First-principles data

[r2SCAN] Ag at the Σ11 (332)[1-10] symmetric tilt grain boundary in bcc Mo, most stable site, one solute atom per 0.93 nm²: nearest Mo neighbor distance of the Ag solute = 2.59 Å, Bader charge of the Ag solute = -0.80 e, Voronoi volume of the Ag solute = 16.2 Å3